{"formula": "Ca4YIn5", "sg": "P4/mmm", "xc": "HSE06 hybrid DFT", "calculated band gap E_g [eV]": 0.00}
{"formula": "BaCa3Zn4Sn4", "sg": "Cm", "xc": "DFT (PBEsol)", "calculated band gap E_g [eV]": 0.00}
{"formula": "CdHgZnS3(100) surface", "sg": "P21", "case": "12.0 Å thick film", "xc": "DFT-LDA", "calculated band gap E_g [eV]": 1.24}
{"formula": "KCaBr3(11-20) surface", "sg": "R-3", "case": "7.6 Å thick film", "xc": "HSE12", "calculated band gap E_g [eV]": 5.82}
{"formula": "CaNbB4", "case": "(11-20) surface slab, ca. 8 Å thick, outermost calcium exchanged for barium", "xc": "TASK", "calculated band gap E_g [eV]": 0.00}
{"formula": "PbSnTe2", "case": "(11-20) surface slab, slab thickness ca. 9 Å, Miller indices {110} in the underlying cubic lattice, Se substitution at the outermost Te positions", "xc": "DFT (PBEsol)", "calculated band gap E_g [eV]": 0.66}
{"formula": "La4AgAl", "sg": "P4/mmm", "xc": "HSE06 hybrid DFT", "calculated band gap E_g [eV]": 0.00}
{"formula": "LaGa2Al4", "sg": "Cmmm", "xc": "r2SCAN meta-GGA", "calculated band gap E_g [eV]": 0.00}
{"formula": "Pd5Au2Te", "sg": "I4/mmm", "case": "(100) surface, 4.1 Å film", "xc": "HSE06 hybrid DFT", "calculated band gap E_g [eV]": 0.00}
{"formula": "MgZn2WN4", "sg": "I-42m", "case": "(100) surface, 11.7 Å film", "xc": "HISS", "calculated band gap E_g [eV]": 1.73}
{"formula": "Fr2TaOCl5(100) surface", "sg": "I4mm", "case": "7.1 Å thick film", "xc": "DFT (PBEsol)", "calculated band gap E_g [eV]": 2.89}
{"formula": "Ta3W3Mo", "sg": "R3m", "xc": "HSEsol", "calculated band gap E_g [eV]": 0.00}
{"formula": "HfVAu4", "sg": "P4/mmm", "case": "(110) surface, 9.8 Å film", "xc": "HSE06 hybrid DFT", "calculated band gap E_g [eV]": 0.00}
{"formula": "Nb5In(110) surface", "sg": "P4/mmm", "case": "9.6 Å thick film", "xc": "HSEsol+SOC", "calculated band gap E_g [eV]": 0.00}
{"formula": "HfTi2Al2(100) surface", "sg": "P4/mbm", "case": "14.7 Å thick film", "xc": "rVV10", "calculated band gap E_g [eV]": 0.00}
{"formula": "RuPS(100) surface", "sg": "P21/c", "case": "16.0 Å thick film", "xc": "HISS+SOC", "calculated band gap E_g [eV]": 1.19}
{"formula": "TiCo2Al2", "sg": "R3m", "xc": "HSE06 hybrid DFT", "calculated band gap E_g [eV]": 0.00}
{"formula": "NiAgCu2", "sg": "R3m", "xc": "HSE06 hybrid DFT", "calculated band gap E_g [eV]": 0.00}
{"formula": "Cs2PdTe2", "sg": "C2/m", "xc": "TPSS", "calculated band gap E_g [eV]": 0.80}
{"formula": "Rb2AgRhCl6", "sg": "P-3m1", "case": "(10-10) surface, 12.0 Å film", "xc": "DFT (PBEsol)", "calculated band gap E_g [eV]": 1.39}
{"formula": "TiCoAl", "sg": "I4mm", "case": "(100) surface, 8.5 Å film", "xc": "DFT-LDA", "calculated band gap E_g [eV]": 0.00}
{"formula": "VW3Cr4(110) surface", "sg": "P4/mmm", "case": "8.4 Å thick film", "xc": "DFT (PBEsol)", "calculated band gap E_g [eV]": 0.00}
{"formula": "DyCuSb2", "sg": "P4/nmm", "xc": "DFT (PBEsol)", "calculated band gap E_g [eV]": 0.00}
{"formula": "Sc4RhAu2Ag", "sg": "R-3m", "xc": "HSE03", "calculated band gap E_g [eV]": 0.00}
{"formula": "Sc4NiCu3(110) surface", "sg": "P4/mmm", "case": "6.7 Å thick film", "xc": "HISS", "calculated band gap E_g [eV]": 0.00}
{"formula": "Sc3Au3Zn2Sn", "sg": "Amm2", "xc": "optB88-vdW", "calculated band gap E_g [eV]": 0.00}
{"formula": "FePt2Ni(100) surface", "sg": "I-4m2", "case": "5.6 Å thick film", "xc": "DFT-LDA", "calculated band gap E_g [eV]": 0.00}
{"formula": "Ag5In2Sn2(010) surface", "sg": "P-1", "case": "10.1 Å thick film", "xc": "HISS", "calculated band gap E_g [eV]": 0.00}
{"formula": "ScPo(11-20) surface", "sg": "P63/mmc", "case": "6.0 Å thick film", "xc": "HSE06 hybrid DFT", "calculated band gap E_g [eV]": 0.00}
{"formula": "YGa4ScN6", "sg": "C2/m", "xc": "HSE06 hybrid DFT", "calculated band gap E_g [eV]": 2.54}
{"formula": "CdZn3STe3", "sg": "Amm2", "xc": "HSE06 hybrid DFT", "calculated band gap E_g [eV]": 1.64}
{"formula": "Fe3Pt6Mn2Ni", "sg": "C2/m", "xc": "DFT (PBEsol)", "remark": "not the ground state", "calculated band gap E_g [eV]": 0.00}